DFT results

formula & symmetry & measured & method & result \\
\hline
OsY$_2$Si$_2$ & C2/m & - & r²SCAN & magnetic moment per atom 0.0 μB per atom \\
PbAgCa & P$\bar{6}$2m & - & PET-OMAD & thermal pressure coefficient at 300 K from a machine-learning potential 4.37 MPa/K \\
TaCsB$_2$O$_6$ & Cm & - & r²SCAN & mass density 4.89 g/cm3; cohesive energy 6.60 eV/atom \\
PbSb2O6-type calcium metaantimonate & P$\bar{3}$1m & - & r2SCAN, of the electrons alone, at long wavelengths & optical birefringence 0.178; optical refractive index 1.836 \\
Y$_2$O$_6$C$_4$ & C2/m & - & r²SCAN & optical permittivity ε$_{opt}$ 3.42 \\
Ti$_2$BiAgO$_6$ & R3 & - & HSE & calculated E$_g$^dir 3.80 eV \\
Ca2InS2I3 & C2/m & - & r2SCAN+rVV10 & mass density 3.88 g/cm3; cohesive energy 3.75 eV/atom \\
potassium germanium triiodide & P2$_1$ & - & r2SCAN+rVV10 & formation energy -0.9 eV/atom \\
TiSi$_2$O$_6$ & P4$_3$2$_1$2 & - & r2SCAN+rVV10 & pressure derivative of the average refractive index (dn/dP) 56.85 10⁻³ per GPa; maximum stress-optic constant C 13.6 per TPa; maximum acousto-optical figure of merit n⁶p²/(ρv³) for longitudinal sound waves 15.2 10⁻¹⁵ s³/kg; maximum n⁷p²/(ρv) for Brillouin scattering 298 10⁻⁹ m² s/kg \\
BiInO3 & R3c & - & HSE06, on the structure from r2SCAN & optical dielectric constant ε$_∞$ calculated with HSE06 5.03 \\
gallium monoselenide & C2/m & GaSe (hexagonal, P63/mmc): density 5.03 g/cm³ & r2SCAN+rVV10 & mass density 4.94 g/cm3; E$_{compound}$ − E$_{competing}$ phases 78 meV/atom; cohesive energy 3.47 eV/atom \\
Tl2GeF6 & P-3m1 & - & HSE & formation energy -2.3 eV/atom \\
ScCuTe$_2$ & P3m1 & - & HSE & mean atomic volume 26 A^3/atom \\
Rh$_3$Tc$_2$ & R$\bar{3}$m & - & r²SCAN & formation energy -0.1 eV/atom \\
Ti$_2$RbO$_2$F$_5$ & Pmm2 & - & an independent-particle absorption spectrum (r2SCAN, shifted to HSE06's gap) & 589 nm birefringence 0.390; refractive index at 589 nm 1.70; calculated absorption onset offset E$_{onset}$ − E$_g$ 0.49 eV \\
HgBiF$_3$ & R3m & - & r2SCAN with spin-orbit coupling & valley splitting at the valence band maximum (r2SCAN) 0.000 meV \\